Calculated properties

Within r²SCAN, silicon-site titanium in 3C-carborundum (neutral charge state) is found to have an on-site IFC of Ti (isotropic) of 24.9 eV/Å².